GeSi3 [P-6m2, no. 187], -0.75% biaxial strain parallel to (11-20) by GFN1-xTB (tight binding) → lowest optical phonon at the zone centre (negative if imaginary) 60.69 cm⁻¹
Mg3Cd [Pm-3m, no. 221] by CHGNet 0.3.0 (machine-learned potential) → lowest optical phonon at the zone centre (negative if imaginary) 49.71 cm⁻¹
YSc2N3 [P-3m1, no. 164], uniaxial [1-100] strain of -0.8% by DFT (PBE) → lowest optical phonon at the zone centre (negative if imaginary) 143.3 cm⁻¹
TiAg3 [Pm-3m, no. 221] by DFT (PBEsol) → lowest optical phonon at the zone centre (negative if imaginary) 100.4 cm⁻¹
In3GaAl2Sb6 [P-4m2], +2% biaxial strain in the (001) plane, other dimensions held by DFT (PBEsol) → lowest optical phonon at the zone centre (negative if imaginary) 35.17 cm⁻¹
CaPb5SnGeO2 [Amm2, no. 38] by MACE-MPA-0 (machine-learned potential) → lowest optical phonon at the zone centre (negative if imaginary) -138.2 cm⁻¹
SnZnSeTe [P3m1] by PET-MAD-S 1.6 (machine-learned potential) → lowest optical phonon at the zone centre (negative if imaginary) 31.61 cm⁻¹
LaCu2Si2 [I4/mmm, no. 139] by PET-MAD-S 1.6 (machine-learned potential) → lowest optical phonon at the zone centre (negative if imaginary) 81.34 cm⁻¹